Calculated properties

compound & symmetry & system & functional & remark & result \\
\hline
Pt5AgZn6 & Cmmm & neutral Pt vacancy (site 3 of 3), 36-atom cell & r2SCAN+SOC & - & density of states within about 0.4 eV of the Fermi level 0.224 states/eV per atom \\
In4SnMnS8 & R3m & neutral vacancy on the S sublattice (next to 3 In and 1 Sn), 28-atom cell & DFT-HSE06 & not the ground state; doubtful: the run may have ended in a false, metastable or unconverged electronic or spin state & density of states within about 0.4 eV of the Fermi level 0.124 states/eV per atom; spin polarisation near the Fermi level -6.36 %; net spin moment of the cell 7.784 μB \\
A15 AlV3 & - & - & r2SCAN+SOC & - & density of states within about 0.4 eV of the Fermi level 1.432 states/eV per atom \\
trinickel boride & Cmcm & - & DFT-PBEsol & - & density of states within about 0.4 eV of the Fermi level 0.851 states/eV per atom \\
Mo2Ta2S3Se5 & P3m1 & neutral antisite S on the Mo sublattice (site 1 of 2), 36-atom cell & HISS & - & density of states within about 0.4 eV of the Fermi level 0.381 states/eV per atom \\
In2PdZr & P4/mmm & - & DFT-HSE06 & - & density of states within about 0.4 eV of the Fermi level 0.354 states/eV per atom \\
MoTiCN & P63mc & neutral antisite Mo on the Ti sublattice, 32-atom cell & DFT-HSE06 & - & density of states within about 0.4 eV of the Fermi level 0.299 states/eV per atom; spin polarisation near the Fermi level -10.70 %; net spin moment of the cell 6.765 μB; largest spin moment on one atom 0.545 μB \\
ZrCuSn & P31m & - & GAM & - & density of states within about 0.4 eV of the Fermi level 0.492 states/eV per atom \\
In5NiRh4 & P4/mmm & - & SOGGA11 & - & density of states within about 0.4 eV of the Fermi level 0.457 states/eV per atom \\
WCo6Mn6Ge5 & P-62m & far pair & HISS & - & density of states within about 0.4 eV of the Fermi level 0.229 states/eV per atom; spin polarisation near the Fermi level -27.26 %; largest spin moment on one atom 3.835 μB \\
1T-NbS2 & P-3m1 & Zn substituting for Nb, 25% Zn & optB88-vdW & - & density of states within about 0.4 eV of the Fermi level 0.351 states/eV per atom \\
TiTa4 & R-3m & Hf substituting for Ti, 1 in 7 & r2SCAN+SOC & - & density of states within about 0.4 eV of the Fermi level 1.422 states/eV per atom \\
mitrofanovite Pt3Te4 & R-3m & I substituting for Te (site 2 of 2), 1 in 16 & OFR2 & - & density of states within about 0.4 eV of the Fermi level 0.350 states/eV per atom \\
Pt4HfSe9Te & P3m1 & neutral vacancy on the Se sublattice (site 1 of 9), 45-atom cell & r2SCAN+D3(BJ)-ATM & - & density of states within about 0.4 eV of the Fermi level 0.216 states/eV per atom \\
V2Ti5HfN4 & Pm & - & DFT-PBEsol & - & density of states within about 0.4 eV of the Fermi level 0.563 states/eV per atom; shear modulus (Hill average) 105.3 GPa; Young's modulus (Hill average) 272.6 GPa; Poisson's ratio (Hill average) 0.294 \\
iridium & - & substitutional Ta atom, 1 in 27 & DFT-PBEsol & - & density of states within about 0.4 eV of the Fermi level 0.858 states/eV per atom \\
WNb4Ge3 & I4/mcm & - & DFT-HSE06 & - & density of states within about 0.4 eV of the Fermi level 0.437 states/eV per atom \\
Hf3ZrPd2 & P4mm & neutral Zr-on-Hf antisite (next to 9 Hf and 5 Pd), 24-atom cell & AM05 & - & density of states within about 0.4 eV of the Fermi level 0.691 states/eV per atom \\
B2 iron monosilicide & - & - & OFR2 & doubtful: the average over energy may be far from the value at the Fermi level itself, and can even change the other way & density of states within about 0.4 eV of the Fermi level 0.491 states/eV per atom \\
Mo6BaTe8 & R-3 & - & optB88-vdW & doubtful: the average over energy may be far from the value at the Fermi level itself, and can even change the other way & density of states within about 0.4 eV of the Fermi level 0.340 states/eV per atom \\
Al4CuMn3 & P4/mmm & neutral antisite Mn on the Cu sublattice, 32-atom cell & DFT-PBEsol & doubtful & density of states within about 0.4 eV of the Fermi level 0.564 states/eV per atom; spin polarisation near the Fermi level -29.31 %; net spin moment of the cell 25.83 μB; largest spin moment on one atom 2.373 μB \\
Cr2CaB6 & Immm & neutral vacancy on the B sublattice (site 2 of 2), 27-atom cell & DFT-PBEsol & - & density of states within about 0.4 eV of the Fermi level 0.475 states/eV per atom; spin polarisation near the Fermi level 1.07 %; net spin moment of the cell 0.510 μB; largest spin moment on one atom 0.350 μB \\
Pt5Ti3 & P4/mmm & - & DFT-HSE06 & - & density of states within about 0.4 eV of the Fermi level 0.361 states/eV per atom \\
NbZrHf2N4 & I-4m2 & - & DFT-HSE06 & - & density of states within about 0.4 eV of the Fermi level 0.318 states/eV per atom \\